Crystal  System  Functional  Remark  Distance from La to its nearest atom [Å]
an extra La atom in amorphous La2Si2O7  charge +1, mean over cells' lowest sites  r2SCAN  this method missed its lab check; a learned potential made the glass  2.29